{"compound": "neutral Ne atom interacting with a neutral Ag atom in vacuum", "system": "zero of energy at infinitely separated atoms, lowest electronic state obtained", "method": "scalar-relativistic Hartree-Fock", "remark": "not checked against measurements", "two-body interaction energy at 1.8 Å separation [eV]": 2.751, "two-body interaction energy at 2 Å separation [eV]": 1.346, "two-body interaction energy at 2.2 Å separation [eV]": 0.712, "two-body interaction energy at 2.4 Å separation [eV]": 0.403, "two-body interaction energy at 2.6 Å separation [eV]": 0.240, "two-body interaction energy at 2.8 Å separation [eV]": 0.149}
{"compound": "wurtzite GaN doped with O (12.5% of anion sites), charge-compensated by cation vacancies (4.17% of cation sites)", "system": "Ga₄₆N₄₂O₆ periodic cell, no epitaxial constraint, relaxed lattice", "method": "HSE06 on r2SCAN+rVV10 geometries", "remark": "this method missed its lab check", "computed band gap Eg (counting any defect levels) [eV]": 2.67}
{"compound": "wurtzite Al0.75Sc0.25N with Ga on 8.33% of the cation sites", "system": "(0001) film at +1% biaxial strain, one quasi-random Al32Sc12Ga4N48 cell", "method": "LDA", "remark": "not checked against measurements", "static dielectric tensor component ε11 = ε22 at constant strain (3 ∥ c)": 9.68, "static relative permittivity εr along c at constant strain": 13.26}
{"compound": "OH-terminated amorphous HfO₂ (6.7 OH nm⁻²)", "system": "reaction O-H* + TiCl4 → O-TiCl3* + HCl, 1.19 nm² supercell, gas pressure 10 Pa", "method": "transition-state theory on r2SCAN+rVV10", "remark": "this method missed its lab check on sticking probabilities; includes a surface proton's move; one patch of a glass that a learned potential made; the adsorbed molecule has a nearly broken bond", "common logarithm of the net per-site reaction rate in s⁻¹ at 150 °C, competition from other reactions ignored": 3.7, "common logarithm of the net per-site reaction rate in s⁻¹ at 250 °C, competition from other reactions ignored": 4.2, "common logarithm of the net per-site reaction rate in s⁻¹ at 350 °C, competition from other reactions ignored": 4.2, "common logarithm of the net per-site reaction rate in s⁻¹ at 450 °C, competition from other reactions ignored": 4.2}
{"compound": "Hf/1T-PtS₂ monolayer with one upper-face S monovacancy (one Hf atom, no substrate)", "method": "RPBE on r2SCAN+rVV10 geometries", "remark": "the same calculation in r2SCAN+rVV10 missed its lab check; a lower state that displaces an atom of the sheet isn't counted; a site away from the opening is lower", "depth of the deepest binding site below the free-atom energy (positive if bound) [eV]": 7.19, "energy change from an adatom on the pristine sheet to the most stable site [eV]": -2.50}
{"compound": "clean W(110)", "system": "Cl atom (in ClSi; bonded to Si) of reacted SiCl4 (split into ClSi (on W) and 3 × Cl (on W)), surface coverage 0.88 nm⁻²", "method": "r2SCAN on r2SCAN+rVV10 geometries", "remark": "other products may be lower", "Bader charge on Cl in the ground state [e]": -0.75, "Bader charge of Cl with the core hole (hole charge included) [e]": -0.08, "Bader electrons gained by the adsorbate upon core-hole creation (overestimates the charge transfer)": 0.88}
{"compound": "amorphous In-Ga-Zn oxide (In:Ga:Zn = 4:2:3)", "system": "O atom (bonded to 2 In and 2 Zn; to 2 In and 1 Zn without the defect; 3.38 Å from the defect) at an O vacancy (charge +2; the missing O was bonded to 2 In, 1 Ga and 1 Zn; nearest metals In at 2.0 Å, Zn at 2.3 Å, Ga at 2.3 Å, In at 2.7 Å and In at 3.4 Å)", "method": "HSE06 on r2SCAN geometries", "remark": "such values missed their lab check; a learned potential made the glass; the structure isn't a minimum in HSE06", "oxygen-17 quadrupolar coupling C_Q [MHz]": 2.87}
{"compound": "(426̄3) twin in WC-type TaN", "method": "r2SCAN", "remark": "not checked against measurements; a lower structure may exist", "work of separation of the interface [J/m2]": 3.74}
{"compound": "initially clean amorphous Al₂O₃ after adsorption of 14.4 HCl/nm²", "system": "reaction HCl(g) → HCl(surface, split or whole), surface unit cell of 1.11 nm²", "method": "(RPA+rSE)@PBEsol//r2SCAN+rVV10", "remark": "not checked against measurements; a rebuilt layer, which a real surface needn't reach; one patch of a glass that a learned potential made", "avg. reaction energy, zero to current coverage [eV]": -0.74}
{"compound": "amorphous WO₃ slab with a surface OH density of 4.1 per nm², modeling the native oxide on tungsten", "system": "MoO2Cl2 adsorbed on a full inhibitor layer of ethanol (bound by EtOH + OH* → C2H5O* + H2O; 3.4 per nm²), 1.46 nm² surface unit cell", "method": "r2SCAN+rVV10", "remark": "not checked against measurements; one patch of a glass that a learned potential made", "molecular adsorption energy (negative if bound) [eV]": -0.76}
{"compound": "a-Si₃N₄ with an areal density of 4.3 per nm² for NH₂ and 4.3 per nm² for NH", "system": "reaction N-H* + Hf(NMe2)4 → N-Hf(NMe2)3* + HNMe2 (Hf(NMe2)4 = tetrakis(dimethylamido)hafnium) at a full inhibitor layer of 1,2,4-triazole (bound by triazole + NH2* → C2H2N3* + NH3; 3.4 per nm²), less one molecule per cell,, 1.16 nm² supercell, gas pressure 10 Pa", "method": "transition-state theory on HSE06-D3(BJ)//r2SCAN+rVV10", "remark": "not checked against measurements; its edge-sharing tetrahedra may be unusually reactive; one patch of a glass that a learned potential made; the slab has a lower form; with estimated vibrations", "common logarithm of the net per-site reaction rate in s⁻¹ at 150 °C, competition from other reactions ignored": -4.8, "common logarithm of the net per-site reaction rate in s⁻¹ at 250 °C, competition from other reactions ignored": -5.0, "common logarithm of the net per-site reaction rate in s⁻¹ at 350 °C, competition from other reactions ignored": -5.2}
{"compound": "MgO", "space_group": "Fm-3m", "system": "C on O's site, charge +2, spin 1, about C2v symmetry, nucleus: O with 6 Mg at 2.08 to 2.14 Å, 3.27 Å from the atom with the most spin, mean of 4 alike", "method": "HSE06", "remark": "this charge is never the stable one", "¹⁷O A-tensor eigenvalue of smallest magnitude [MHz]": -0.44, "¹⁷O HFC principal value Aii (second largest in magnitude) [MHz]": -0.49, "¹⁷O A-tensor eigenvalue of largest magnitude [MHz]": -3.48, "core-polarization contribution to the ¹⁷O isotropic hyperfine coupling constant [MHz]": 0.64}
{"compound": "4H-SiC", "system": "P atom occupying a C lattice site, 4H polytype, quasicubic carbon site, +1 charge state, defect density 1 × 10²⁰ cm⁻³, without phonon-electron scattering, orientational average", "method": "r2SCAN + T-matrix and Boltzmann transport", "remark": "this method missed its lab check on dopants that give free carriers", "κL (300 K, defect mass perturbation only) [W m-1 K-1]": 348}
{"compound": "gas-phase reaction Al(CH2CHCH2)I2 → AlHI2 + CH2CCH2", "method": "RPBE//PBE0-D3(BJ)", "remark": "not checked against measurements", "reaction enthalpy at 298 K [kJ mol⁻¹]": 128.4}
{"compound": "bare Ru(0001)", "system": "HfCl4 adsorbed on a full inhibitor layer of methanesulfonic acid (bound by MeSO3H → CH3SO3* + ½ H2; 5.7 per nm²), 1.57 nm² cell", "method": "transition-state theory on r2SCAN+rVV10", "remark": "not checked against measurements; with estimated vibrations", "Arrhenius Ea for molecular desorption at 250 °C [eV]": 1.48, "log10 of the pre-exponential factor for molecular desorption in s⁻¹ at 250 °C": 17.0, "lg(k_des/s⁻¹), molecular desorption, T = 150 °C": -0.6, "lg(k_des/s⁻¹), molecular desorption, T = 250 °C": 2.8, "lg(k_des/s⁻¹), molecular desorption, T = 350 °C": 5.0}
{"compound": "an isolated pair of neutral Nb and Ru atoms", "system": "lowest electronic state found, spin-unrestricted", "method": "scalar-relativistic PBE0", "remark": "unlike r2SCAN's", "number of unpaired electrons (nα − nβ) at r = 0.45 Å": 1}